First-principles data

reaction AuCl(N₂)(g) + e⁻ → Au(N₂)⁺(g, rearranged) + Cl⁻(g) + e⁻ | CCSD(T)//ωB97X-D3(BJ) (remark: not checked against measurements) | thermochemical threshold energy at 0 K 8.63 eV
the gas-phase dissociative ionization e⁻ + MoF3Cl3 → MoF3Cl2⁺ + Cl + 2 e⁻ | PBE0-D3(BJ)//ωB97X-D3(BJ) (remark: not checked against measurements) | thermochemical threshold energy at 0 K 11.17 eV